Simulation summary

Al diffusion along the coincidence interface of Cu(111) with Ta-terminated WC-type TaN(0001), matched at 4:3 surface cells, rotated by 30°, TaN strained by -0.6% and -0.6% by GGA-PBEsol (remark: the same calculation in r2SCAN missed its lab check; an idealized interface; may depend on the cell's width) -> E_m(Al_i) along [1̄01], interstitial or interstitialcy 0.41 eV, E_m(Al_i) along [12̄1], interstitial or interstitialcy 0.41 eV